Calculated properties

formula	space group	system	theory	remark	result
strontium pyrophosphate	C2/m	-	HSE	-	calculated Eg 6.74 eV
ordered In0.25Ga0.75As0.5Sb0.5	R3m	-1.5% (11-20) biaxial strain	GGA-PBEsol	-	strain energy Es 4.445 meV atom⁻¹; average in-plane normal stress (+ tensile, − compressive) -1.767 GPa
ordered GeS0.75Se0.25	I4/mmm	-	r2SCAN50+SOC	-	calculated Eg 1.23 eV
AsO2Sc2	I4/mmm	-	HSE	-	compression modulus 97 GPa
AsLa2O2SbZn2	P4mm	-	GGA-PBEsol	without LO-TO splitting	highest optical phonon frequency at Γ 406 cm⁻¹
CdSeTe2Zn2	I-4m2	-	r²SCAN	without LO-TO splitting	highest optical phonon frequency at Γ 193 cm⁻¹
ordered In0.4Al0.6As0.6P0.4	R3m	-	GGA-PBEsol	doubtful	average high-frequency dielectric constant 10.22; zero-frequency electronic refractive index (directional average) 3.197
Ag2CdSiTe4	I-42m	-	BLYP	doubtful: it includes the strain energy of another functional's geometry	formation energy from the elements -0.14 eV/atom
GeSbV	I4mm	at the lattice parameters of VGeAs	GGA-PBEsol	-	density of states within about 0.2 eV of the Fermi energy 0.419 states/eV per atom; avg. Fermi velocity vF 3.452 10⁵ m/s
L12 Pd3V	-	uniaxial [111] strain of +1.5%	PET-OMat-S (machine-learned potential)	not the ground state; without LO-TO splitting	highest optical phonon frequency at Γ 212 cm⁻¹
LuO6SbTi	P312	at the lattice parameters of LuHfSbO6	r²SCAN	-	mean nearest-neighbor separation 2.038 Å; ⟨d⟩ from the Ti site to its 6 NNs 2.002 Å
Cr2Zn	I4/mmm	-	PET-OMat-S (machine-learned potential)	not the ground state	lowest zone-center optical phonon frequency (negative if imaginary) 135.9 cm⁻¹
HNaSi	P2_1/m	-	GGA-PBEsol	without LO-TO splitting	highest optical phonon frequency at Γ 1788 cm⁻¹
ordered AuAlSe0.5S1.5	C2	at the lattice parameters of Ag2Al2SeS3	r²SCAN	-	lowest zone-center optical phonon frequency (negative if imaginary) 36.33 cm⁻¹
Hf4N4OS	Cmmm	-	GGA-PBEsol	-	compression modulus 149 GPa
Co2LaPb2Zr	P-3m1	-	LDA	-	density of states within about 0.2 eV of the Fermi energy 0.622 states/eV per atom